Calculated properties

| formula | symmetry | system | functional | remark | result |
|---|---|---|---|---|---|
| Si | Fd-3m | Fe on Si's site at the perfect 60° dislocation, Burgers vector 1/2⟨110⟩, line along ⟨110⟩, glide plane (111), core structure: glide set, with a 5/7 ring and its core atoms paired along the line, one defect per 15.4 Å of line | r²SCAN | - | Fe nearest-neighbour distance at the dislocation core (q = 0) 2.25 Å; Löwdin charge on Fe at the dislocation core in charge state 0 0.62 e; Hirshfeld μ(Fe), core site, charge state 0 2.11 μ_B; lowest-energy site to core center distance (q = 0) 2.5 Å; excess Voronoi volume of its most stable site in the clean dislocation core, for charge state 0 -0.3 % |
| added Fe atom in a-Al2O3 | - | charge +3 e, most stable site in each amorphous cell, cell-averaged | r²SCAN | this method missed its lab check; a learned potential made the glass | nearest-neighbor distance of Fe 1.87 Å |